DFT results

* InGaZnO4 with an amorphous structure, Zn atom (bonded to 4 O; 2.20 Å from the defect) at an O vacancy (charge 0; the missing O was bonded to 3 In and 1 Zn; nearest metals In at 1.3 Å, In at 2.1 Å, Zn at 2.2 Å, In at 2.9 Å and Ga at 3.0 Å): r²SCAN (remark: such values missed their lab check; a learned potential made the glass) zinc-67 quadrupolar coupling C_Q -18.0 MHz, EFG asymmetry parameter η 0.22